formula, symmetry, theory, average volume per atom [A^3/atom]
Ba2Mg2BiAsH2, P21/m, r²SCAN, 25
Ir5RhPt2Al8, Fmmm, PET-OMat-S (machine-learned potential), 14
ScInCrWO8, P3m1, r²SCAN, 17
Ti2NbIn, P4/mmm, MACE-MPA-0 (machine-learned potential), 18
PtAgCu2, R-3m, EAM (force field), 14
La4AgAu3Si4, Imm2, r²SCAN, 23
Ta4AlSi, I422, r²SCAN, 17
Al2MoO6, P42/mnm, GGA-PBEsol, 10